| Crystal | Symmetry | System | Theory | Remark | Result |
|---|---|---|---|---|---|
| non-crystalline In–Ga–Zn oxide with [In]:[Ga]:[Zn] = 2:2:1 | - | Zn atom (neighbours O at 1.89, 1.92, 1.95 and 2.09 Å; nearest metal Ga at 2.91 Å; 2.39 Å from the defect) at interstitial H (charge +1; as a hydroxyl; nearest metals Zn at 2.4 Å, Zn at 2.6 Å, In at 2.7 Å, In at 2.7 Å and In at 2.8 Å) | HSE06 ΔSCF on r2SCAN geometries | not checked against measurements; a learned potential made the glass; without the cell's charged background, about 0.2 eV higher per unit of positive charge | zinc 2p core-level binding energy minus its mean value in the film without defects 0.11 eV |
| wurtzite ZnO | P63mc | As on Zn's site, charge +1, atom: Zn with 4 O at 1.94 to 2.12 Å, 3.2 Å from the defect | PBEsol ΔSCF on r2SCAN geometries | such values missed their lab check, which had only other elements | Zn 2p XPS chemical shift relative to the defect-free host 0.78 eV |
| amorphous oxide of Ga and Zn in the atomic ratio 1:2 | - | Zn atom (with a share of the trapped electrons; neighbours O at 2.01, 2.04 and 2.08 Å; nearest metal Zn at 2.50 Å; 1.87 Å from the defect) at an O vacancy holding one H (charge -1; as H on metal; the missing O was bonded to 4 Zn; nearest metals Zn at 1.6 Å, Zn at 1.8 Å, Zn at 1.9 Å, Zn at 2.1 Å and Zn at 2.9 Å) | r2SCAN ΔSCF | not checked against measurements; a learned potential made the glass; it may ionize in a larger cell; metals trap two of the electrons, and in HSE06 such forms are almost never as stable as charge +1; without the cell's charged background, about 0.2 eV higher per unit of positive charge | zinc 2p core-level binding energy minus its mean value in the film without defects -0.27 eV |
| amorphous oxide of In and Zn in the atomic ratio 5:1 | - | Zn atom (neighbours O at 1.95, 1.98, 2.06 and 2.17 Å; nearest metal Zn at 2.72 Å; 2.54 Å from the defect) at an O vacancy (charge +2; the missing O was bonded to 3 In and 1 Zn; nearest metals Zn at 2.5 Å, In at 2.6 Å, In at 2.7 Å, In at 2.7 Å and In at 3.0 Å) | r2SCAN ΔSCF | not checked against measurements; a learned potential made the glass; without the cell's charged background, about 0.2 eV higher per unit of positive charge | zinc 2p core-level binding energy minus its mean value in the film without defects 0.91 eV |
| amorphous InGaZnO4 | - | Zn atom (with a share of the trapped electrons; neighbours O at 2.08, 2.15, 2.22 and 2.23 Å; nearest metal In at 2.56 Å; 4.61 Å from the defect) at interstitial H (charge -1; as a hydroxyl; nearest metals Ga at 2.3 Å, In at 2.4 Å, Ga at 2.4 Å, Ga at 2.6 Å and In at 3.0 Å) | r2SCAN ΔSCF | not checked against measurements; a learned potential made the glass; metals trap two of the electrons, and in HSE06 such forms are almost never as stable as charge +1; includes a lasting rearrangement of the glass; without the cell's charged background, about 0.2 eV higher per unit of positive charge | zinc 2p core-level binding energy minus its mean value in the film without defects 0.09 eV |
| amorphous oxide of In and Zn in the atomic ratio 1:3 | - | Zn atom (neighbours O at 1.99, 1.99 and 1.99 Å; H at 1.62 Å; nearest metal Zn at 2.91 Å; 1.62 Å from the defect) at interstitial H (charge -1; as H on metal; nearest metals Zn at 1.6 Å, Zn at 1.8 Å, In at 2.2 Å, Zn at 2.6 Å and Zn at 3.4 Å) | HSE06 ΔSCF on r2SCAN geometries | not checked against measurements; a learned potential made the glass; usually not the lowest form at this charge; includes a lasting rearrangement of the glass; without the cell's charged background, about 0.2 eV higher per unit of positive charge | zinc 2p core-level binding energy minus its mean value in the film without defects 0.28 eV |
| amorphous Al2O3/amorphous InGaZn4O7 heterostructure | - | Zn atom (bonded to 3 O at 1.98 to 2.12 Å and 1 C at 2.00 Å; bonded to the added C; 3.6 Å into the amorphous InGaZn4O7 from the interface) at C on O's site with added H (charge -1; 1.6 Å into the amorphous InGaZn4O7 from the interface) in a stack | r2SCAN ΔSCF on HSE06 geometries | atoms' shifts narrowly missed their lab check; one small model of the interface; a lower structure may be missing | core-level shift (CLS) of Zn 2p from its mean binding energy inside the pristine (defect-free) amorphous InGaZn4O7 -0.73 eV |
| non-crystalline In–Ga–Zn oxide with [In]:[Ga]:[Zn] = 1:3:6 | - | Zn atom (neighbours O at 1.84, 1.91 and 1.95 Å; nearest metal Zn at 2.90 Å; 2.45 Å from the defect) at an O vacancy (charge +2; the missing O was bonded to 1 In, 1 Ga and 1 Zn; nearest metals Ga at 2.3 Å, Zn at 2.4 Å, In at 2.5 Å, Ga at 2.7 Å and Zn at 3.2 Å) | HSE06 ΔSCF on r2SCAN geometries | not checked against measurements; a learned potential made the glass; without the cell's charged background, about 0.2 eV higher per unit of positive charge | zinc 2p core-level binding energy minus its mean value in the film without defects 0.75 eV |